First-principles data

Q: What does DFT (PBEsol) give for Fe2PtNi in R-3m, No. 166?
A: The mass per unit volume is 12.29 g/cm³, the mean nearest-neighbour distance is 2.515 Å, the lattice parameter a is 2.615 Å, the c is 25.02 Å and the average of the 12 shortest interatomic distances from the Pt site is 2.642 Å.